Calculated properties

SiO2 on Si0.75Ge0.25(110) strained to Si, Si dangling bond (backed by three Si, a centre of the Pb family) near the interface, 0.7 Å into the Si0.75Ge0.25 from interface 2, total charge -1, reaction: Si-H + H in a bond of the channel → bare Si + H2 / hybrid DFT (HSE06) (remark: one path at one site in one model; the bonds that change differ from those named; a higher saddle may be missing; a lower spin state wasn't relaxed; this method missed its lab check) / energy of the transition state relative to the neutral dangling bond alone, H2 in the gas and an electron at the conduction edge of Si0.75Ge0.25: 1.71 eV